Calculated properties

formula & functional & remark & adsorption energy (negative if bound) [eV] & formation energy (against CH4(g) and H2(g)) [eV] \\
\hline
adsorbed CH$_3$CCH on Ir(111) & rev-vdW-DF2 & this method missed its lab check & -3.05 & 1.79 \\